Computed values

Calculations on the reactant complex of the gas-phase ligand exchange Al(CH3CH(CH3)O)(CH3)2 + AlH3 → AlH(CH3CH(CH3)O)(CH3) + AlH2(CH3) (singlet) with ωB97X-D3(BJ) yield an entropy at 298 K and 1 bar relative to the separated reactants of -173.9 J/(mol K), a Al-Al distance (additional bond between the two reactants) of 2.68 Å, a Al-Al Mayer bond order (additional bond between the two reactants) of 0.19, a O-Al distance (additional bond between the two reactants) of 1.83 Å, a O-Al Mayer bond order (additional bond between the two reactants) of 0.66 and a total Hirshfeld charge on the first reactant's atoms of 0.08 e.
With ωB97M(2)//PBE0-D3(BJ), we obtain for the gas-phase reaction BeI2 → BeI + I (remark: not checked against measurements) a bond dissociation enthalpy at 298 K of 382.2 kJ/mol.
Calculations on CCHO_ads on iridium (211) with rev-vdW-DF2 yield a shortest bond from adsorbate C to surface Ir of 2.13 Å, a shortest bond from adsorbate O to surface Ir of 2.15 Å, a C-C bond length within the adsorbate of 1.44 Å, a C-H bond length within the adsorbate of 1.10 Å and a C-O bond length within the adsorbate of 1.26 Å.
Calculations on the reaction Ti(N(CH3)2)2(NH3)* → Ti(HN(CH3)2)(N(CH3)2)(NH2)* on N/Ti-terminated TiN(100) with optB88-vdW//rev-vdW-DF2 (remark: the same calculation in rev-vdW-DF2 missed its lab check) yield an activation barrier from the adsorbed reactant of 0.99 eV.